Computed values

bare CoO(100), reaction Co* + Al(CH3)3(g) → [1 Al in Co's place, with 1 CH3 adsorbed]* + Co(CH3)2(g) at a top Co atom (originally bonded to 5 O), 1.42 nm² cell by RPBE//r2SCAN+rVV10 (remark: not checked against measurements) -> energy change of the conversion reaction -0.12 eV
w-Al0.67Sc0.33N with Be at 12.5% of the metal sites and charge-balancing vacancies at 4.17% of the N sites, fully relaxed Al26Sc16Be6N46 supercell, one special quasi-random structure by r2SCAN+rVV10 -> clamped static relative permittivity perpendicular to the c axis 9.80, static dielectric constant parallel to c at constant strain, ε∥^S 15.32
the gas-phase reaction SbF3 + NH3 → SbF2(NH2) + HF by transition-state theory on PBE0-D3(BJ) (remark: not checked against measurements; the saddle lies below the separated products; the barrier from the reactants' complex may be much higher) -> decadic logarithm of the rate per molecule (s⁻¹) at T = 200 °C with 100 Pa of the co-reactant 0.3, decadic logarithm of the rate per molecule (s⁻¹) at T = 300 °C with 100 Pa of the co-reactant 0.7, decadic logarithm of the rate per molecule (s⁻¹) at T = 400 °C with 100 Pa of the co-reactant 1.1
amorphous phase of InGaZnO4 (3 K/ps quench), O atom (bonded to 1 In, 2 Ga and 1 Zn; 2.79 Å from the defect) at interstitial H (charge +1; as a hydroxyl; nearest metals Ga at 2.5 Å, Zn at 2.7 Å, Zn at 2.7 Å, In at 2.8 Å and Zn at 2.8 Å) by r²SCAN (remark: such values missed their lab check; a learned potential made the glass) -> ¹⁷O quadrupole coupling constant (C_Q) -1.75 MHz, EFG tensor asymmetry 0.65
Si(110) with an overlayer of SiO2, Si atom (bonded to 4 O at 1.58 to 1.74 Å; 2.3 Å from the defect's centre; 2.4 Å into the amorphous SiO2 from the interface) at interstitial H (charge +1; 1.3 Å into the amorphous SiO2 from the interface) in a stack by HSE06 ΔSCF (remark: atoms' shifts narrowly missed their lab check; one small model of the interface; the frozen core made Si's shifts 12% too large in test molecules) -> ΔEB(Si 2p) relative to the same atom in the defect-free system 1.32 eV
cubic diamond (carbon), substitutional Mn atom, q = -1, n_def = 1 × 10²⁰ cm⁻³, no scattering by free carriers by HSE06 (partly with r2SCAN force constants) + T-matrix and Boltzmann transport (remark: the same calculation in r2SCAN missed its lab check on dopants that give free carriers; from a small supercell, whose images affect the defect strongly) -> average phonon-defect scattering rate at 4 THz due to force-constant changes only 0.20 ns⁻¹, average phonon-defect scattering rate at 6 THz due to force-constant changes only 1.0 ns⁻¹, average phonon-defect scattering rate at 8 THz due to force-constant changes only 3.5 ns⁻¹, average phonon-defect scattering rate at 12 THz due to force-constant changes only 26 ns⁻¹, average phonon-defect scattering rate at 16 THz due to force-constant changes only 210 ns⁻¹, average phonon-defect scattering rate at 24 THz due to force-constant changes only 100 ns⁻¹
PbO(g) + e⁻ → Pb(g) + O⁻(g) by CCSD(T)//ωB97X-D3(BJ) (remark: not checked against measurements; some of this molecule's thresholds have a large triples correction; an atom's spin-orbit lowering may be too small) -> thermochemical threshold Eth(0 K) 2.81 eV
amorphous InGaZnO_x (In/Ga/Zn molar ratio 1/4/1), O atom (bonded to 4 Ga; 2.56 Å from the defect) at an O vacancy (charge +2; the missing O was bonded to 1 In and 2 Ga; nearest metals Ga at 2.1 Å, Ga at 2.3 Å, Ga at 2.5 Å, In at 2.9 Å and Ga at 2.9 Å) by r²SCAN (remark: such values missed their lab check; a learned potential made the glass) -> ¹⁷O quadrupole coupling constant (C_Q) -2.18 MHz, EFG tensor asymmetry 0.82
reactant complex of the gas-phase reaction HfCp2Cl2 + Si(OH)(CH3)(OSiH3)2 → Hf(OSi(CH3)(OSiH3)2)Cp2Cl + HCl, singlet; second reactant: a molecular model of a silanol beside a methyl; surface modeled: a low-k organosilicate by ωB97X-D3(BJ) -> S − ΣS(free reactants) at 298 K, 1 bar -206.5 J/(mol K), net charge of the first reactant fragment from Hirshfeld population analysis 0.10 e
amorphous Al2O3 with 7.2 OH per nm², carrying the product of Mo(cht)(CO)3 → Mo(cht)(CO)2* + CO, reaction Mo(cht)(CO)2* + H2 → Mo(cht)(CO)2(H2) (which leaves the surface), in-plane cell area 1.11 nm² by ωB97M-V//r2SCAN+rVV10 (remark: not checked against measurements; one patch of a glass that a learned potential made; the slab has a lower form) -> surface reaction barrier starting from the adsorbed state 0.86 eV, transition-state energy relative to the separated reactants 0.70 eV, ΔE_rxn (separated reactants → adsorbed products) 0.26 eV, overall energy change of reaction from isolated reactants to isolated products 1.35 eV, byproduct desorption energy, E_des 1.09 eV
organosilicate glass (SiCOH) with CH2 as a quarter of its bridges (modelled as Si32C16O48H32), one HF molecule, at one cell's bottleneck, in a ring of 7 Si and 7 O atoms, centred 2.42 Å from the nearest atom of the undisturbed glass, closest contact H to O 1.59 Å by transition-state theory on r2SCAN+rVV10 (remark: not checked against measurements; the glass is a bond-switching model; uncertain by an order of magnitude or more; a real film may be far more permeable) -> log10 of that cell's dilute-gas permeability in mol/(m s Pa) at 200 °C -13.4, log10 of that cell's dilute-gas permeability in mol/(m s Pa) at 400 °C -13.9
gas-phase reaction cyclo[CH(CH2CH3)CH2CH2CH2CH2] → cyclo[CH(CH2)CH2CH2CH2CH2] + CH3 by CCSD(T)//PBE0-D3(BJ) (remark: not checked against measurements) -> heat of reaction, ΔH, at 298 K 369.9 kJ mol⁻¹
CoCl2(10-14), reaction Co(PEt3)2* + 2 Cl* → Co vacancy + CoCl2(PEt3)2(g) at a top Co atom (originally bonded to 5 Cl), 1.49 nm² cell by rev-vdW-DF2//r2SCAN+rVV10 (remark: not checked against measurements; another spin state is close in energy; crowded by its periodic images; its electronic state is in doubt) -> energy change on desorption of the etch product 1.48 eV
Rh2Si [Pnma, No. 62], Rh_Si–V_Si defect complex by RPBE (remark: the same calculation in r2SCAN missed its lab check on diffusion in compounds; a lower path may exist) -> a-axis diffusion barrier 2.38 eV, diffusion activation energy Q along the a axis, defect formation plus migration, stoichiometric composition at 300 °C 4.97 eV, activation energy for a-axis migration, measured from the lowest-lying metastable configuration on the path 2.31 eV, migration energy Em (∥ b) 2.29 eV, total diffusion barrier along the b axis including defect formation, at stoichiometry and 300 °C 4.88 eV, Em along c 2.64 eV
Lu3SnC [Pm-3m], r2SCAN structure by r2SCAN with spin–orbit coupling -> ρ₀λ product (constant mean free path approximation) 20.7 ×10⁻¹⁶ Ω m²
the reaction RuO4(g) + 4 HCOOH(g) → Ru(s) + 4 CO2(g) + 4 H2O(g) by r2SCAN+rVV10//rev-vdW-DF2 (remark: this method missed its lab check, putting depositions too far uphill) -> E_elec(products) − E_elec(reactants) -6.90 eV, thermodynamic driving force as ΔG of reaction at 200 °C, each gas at 1 bar -8.79 eV, thermodynamic driving force as ΔG of reaction at 300 °C, each gas at 1 bar -9.18 eV, thermodynamic driving force as ΔG of reaction at 400 °C, each gas at 1 bar -9.57 eV
otherwise H-terminated Si(110), reaction SiH2Br2(g) → SiH2Br* + Br* (dissociative adsorption) at two bonded surface atoms (bare Si and bare Si), A_cell = 1.25 nm² by HSE06-D3(BJ)//r2SCAN+rVV10 with a ωB97M-V cluster correction (remark: not checked against measurements) -> E_ads before reaction (negative = bound) -0.62 eV, reaction energy ΔE (separated reactants → product) -2.68 eV
gaseous Zn(iPr), name: isopropylzinc by CCSD(T)//ωB97X-D3(BJ) (remark: not checked against measurements) -> vertical ionization potential 6.86 eV, IP_ad 6.75 eV, EA (vertical) 0.77 eV, adiabatic electron affinity (EA_a) 0.84 eV, VDE of the anion 0.90 eV
pristine Cu(111), one impact of a neutral 25 eV F atom, incident perpendicular to a 0 K slab, targeted 0.1 Å from the uppermost Cu atom, undeflected path passing 0.10 Å from a top Cu atom and 1.36 Å from one 2.1 Å below the top, depths positive below and negative above the uppermost host atom by r2SCAN molecular dynamics (remark: the pseudopotentials make the closest collision's repulsion too low; one trajectory, not a mean) -> Ek(slab) after 62.6 fs 8.13 eV, Ek(slab) after 148.6 fs 4.61 eV
gas-phase dissociation GaMe(NMe2)2⁺ → Ga(NMe2)2 + CH3⁺ by ωB97M-V//ωB97X-D3(BJ) (remark: not checked against measurements) -> energy of dissociation at 0 K 5.76 eV
isolated Mo adatom at the A step of stepped Co(0001) (square microfacet) by transition-state theory on r2SCAN+rVV10 with RPBE's prefactor (remark: this method missed its lab check on barriers; functionals disagree on its spin; the prefactor is assumed, and may be tenfold off) -> interlayer mass-transport rate per path, exchange mechanism, downward, at 25 °C 2e+10 s⁻¹, interlayer mass-transport rate per path, exchange mechanism, downward, at 100 °C 5.5e+10 s⁻¹
Al(CH3)3 adsorbed on Mo(110) precovered with 7.1 CH3 per nm², 1.12 nm² cell by RPBE//rev-vdW-DF2 (remark: the same calculation in rev-vdW-DF2 missed its lab check on clean surfaces) -> adsorption energy ΔE_ads (exothermic negative) 0.26 eV
Nb4N3 [I4/mmm], Co migration by the interstitial mechanism by RPBE on r2SCAN geometries (remark: not checked against measurements) -> Em (3D) 3.48 eV, solution energy at the highest saddle point, relative to bulk Co 5.86 eV
the reaction RhCp(CO)2* + O* → Rh(CO)2* + cyclo[CH(O)CHCHCHCH]* on Rh(111) precovered with 10.2 O per nm², 1.57 nm² cell by r2SCAN+rVV10//rev-vdW-DF2 (remark: the same calculation in rev-vdW-DF2 missed its lab check on clean surfaces' barriers; the barrier may be far too high, as the path may not begin at the reactant's lowest pose; the layer rearranges into a higher form than its reference, and a lower one may exist; the barrier may be too low, as DFT didn't follow the whole path; only an estimate, as no saddle converged; the slab's lower magnetic state isn't used; the clean surface's cell may differ in width; the clean surface's value is doubtful) -> transition-state energy relative to that on the clean surface, both referenced to the gas phase 3.02 eV
organosilicate glass (SiCOH) with one methyl group to three Si (modelled as Si30C10O55H30), one N2 molecule by transition-state theory on rev-vdW-DF2 on r2SCAN+rVV10 geometries (remark: not checked against measurements; the glass is a bond-switching model; uncertain by an order of magnitude or more; a real film may be far more permeable; in some cells what the saddle joins is unconfirmed, or the top is approximate, as no saddle converged, or the barrier is only a lower bound for its path) -> base-10 logarithm of the dilute-gas permeability P in mol/(m s Pa) at 25 °C, median across 5 cells -23.8, base-10 logarithm of the dilute-gas permeability P in mol/(m s Pa) at 200 °C, median across 5 cells -20.4, base-10 logarithm of the dilute-gas permeability P in mol/(m s Pa) at 400 °C, median across 5 cells -18.6
Al(CH3)2Cl2/RhAl(110) with mixed Al/Rh termination by rev-vdW-DF2 -> net Bader charge of the adsorbate -0.60 e, work function change upon adsorption at one adsorbate per 1.01 nm² 0.16 eV, ω_max of the adsorbate (harmonic) 3013 cm⁻¹
P21/c ZrO2 with 12.5% of the cations replaced by Ti, epitaxial constraint: polar phase (111), biaxial strain 0%, orientation of lowest energy for this phase, 1 SQS, Zr28Ti4O64 by r2SCAN+rVV10 (remark: the monoclinic phase is strongly distorted) -> theoretical density 5.594 g/cm3, effective polar-mode frequency 278 cm⁻¹
hydroxylated α-cristobalite SiO2(101) (single silanols, 4.9 OH/nm²), O atom (in C2HO3Ru; bonded to H and Ru; accepting an H bond from O) of the adsorbed product of the step O-Ru(C5H5)(CO)2* + H2O → O-Ru(OH)(CO)2* + CpH (earlier: RuCpEt(CO)2 binds at O-H and loses Et as C2H6), areal coverage of 0.61 per square nanometer by r2SCAN on r2SCAN+rVV10 geometries (remark: the product may have lower forms) -> Bader charge on O in the ground state -1.19 e, final-state partial charge on O from Bader analysis, including the charge of the core hole -0.77 e, extra electrons in the adsorbate's Bader volumes with the core hole relative to the ground state (overestimate of charge transfer) 0.26
indium gallium oxide (amorphous, 1 In per 2 Ga), O atom (bonded to 2 In and 2 Ga; 2.72 Å from the defect) at an O vacancy (charge +2; the missing O was bonded to 2 In and 2 Ga; nearest metals In at 2.1 Å, Ga at 2.4 Å, Ga at 2.5 Å, In at 2.5 Å and Ga at 3.6 Å) by r²SCAN (remark: such values missed their lab check; a learned potential made the glass) -> ¹⁷O quadrupole coupling constant (C_Q) 2.68 MHz, EFG tensor asymmetry 0.47
dipolar dissociation (DD) channel e⁻ + GeH(NH2)3 → H⁻ + [Ge(NH2)3]⁺ + e⁻ (gas phase) by r2SCAN-D4//ωB97X-D3(BJ) (remark: not checked against measurements) -> thermochemical threshold Eth(0 K) 8.76 eV
dissociation AlF* → Al* + F* on Al/Ni-terminated NiAl(110) by harmonic transition-state theory on r2SCAN+rVV10//rev-vdW-DF2 (remark: the same calculation in rev-vdW-DF2 missed its lab check on barriers) -> log₁₀ of the forward rate constant kf (s⁻¹) at 200 °C -4.4, log₁₀ of the forward rate constant kf (s⁻¹) at 300 °C -1.4, log₁₀ of the forward rate constant kf (s⁻¹) at 400 °C 0.7, common logarithm of the rate constant of the back reaction in s⁻¹ per site, at 300 °C and unit coverages 11.8, log10 of the reaction probability per incident gas molecule at 300 °C 0.0
Pca21-phase ZrO2 with tin on 3.12% of its cation sites and charge-uncompensated vacancies on 3.12% of its O sites, zero stress, single Zr31SnO62 SQS, homogeneous polarization switching via Pbcm, O ions crossing the cation planes by r²SCAN (remark: the same calculation in r2SCAN+rVV10 missed its lab check; real films switch at far lower fields) -> theoretical intrinsic coercivity from the steepest slope of the polarization-reversal path, forward 13.5 MV/cm, intrinsic Ec from the steepest slope of the path (backward) 12.1 MV/cm